Calculated properties

At the HSE06 level, defect chalcopyrite zinc aluminum telluride (remark: doubtful: it includes the strain energy of another functional's geometry) shows an E − E(P4̄2m) of -8.76 meV atom⁻¹.